DFT results

Q: What does PBEsol give for cubic Sn-Cu compound Sn2Cu (Fm-3m)?
A: The compression modulus is 73 GPa.

Q: What does EAM (force field) give for orthorhombic Ti-Mo-Co-Al compound TiMoCoAl (Pmmm) (remark: doubtful: it relaxed to a cell whose proportions differ from the given one's by over 8%)?
A: The compression modulus is 117 GPa.

As measured, InP (F-43m) has a bulk modulus of 71 GPa (cubic).
Q: What does PBE give for zinc-blende InP (F-43m)?
A: The compression modulus is 61 GPa.

Task: estimate the PET-MAD-S 1.6 (machine-learned potential) result for orthorhombic Zn3Mg2SeTe4 (Imm2).
Answer: compression modulus 44 GPa

Task: estimate the GFN1-xTB (tight binding) result for orthorhombic tungsten molybdenum rhenium selenide WMo2ReSe8 (Pmm2) (remark: doubtful: it relaxed to a cell whose proportions differ from the given one's by over 8%).
Answer: compression modulus 45 GPa

Q: What does MACE-MPA-0+D3(BJ) (machine-learned potential) give for trigonal tin platinum sulfide SnPtS4 (P3m1)?
A: The compression modulus is 54 GPa.

Q: What does PET-MAD-S 1.6 (machine-learned potential) give for monoclinic Al2Ga2N3Sb (Pm)?
A: The compression modulus is 75 GPa.

Task: estimate the r²SCAN+rVV10 result for TiAs (Fm-3m).
Answer: compression modulus 128 GPa

Q: What does PET-OMat-S (machine-learned potential) give for tetragonal Mn-Fe-Ir-Ni compound MnFeIr3Ni3 (P-4m2)?
A: The compression modulus is 164 GPa.

Task: estimate the rigid-ion Morse (force field) result for monoclinic magnesium zinc oxide MgZn4O5 (Cm).
Answer: compression modulus 145 GPa

Task: estimate the PBE+D3(BJ) result for trigonal SnSSe (P3m1) (in the unit cell of GeSSe).
Answer: compression modulus 73 GPa

Task: estimate the PET-OMAD-S (machine-learned potential) result for Ca4Au2PbBi (R-3m).
Answer: compression modulus 41 GPa

Q: What does Stillinger-Weber (force field) give for monoclinic Hg2Zn4SeSTe4 (C2)?
A: The compression modulus is 58 GPa.

Q: What does PET-OMAD-S (machine-learned potential) give for tetragonal tungsten(VI) sulfide (WS3) (P4/nmm) (remark: doubtful: it relaxed to a cell whose proportions differ from the given one's by over 8%)?
A: The compression modulus is 24 GPa.

Q: What does PET-MAD-S 1.6 (machine-learned potential) give for tetragonal titanium gold copper silicide Ti2AuCuSi4 (P-4m2)?
A: The compression modulus is 118 GPa.

Q: What does PBE give for rock-salt YAs (Fm-3m)?
A: The compression modulus is 76 GPa.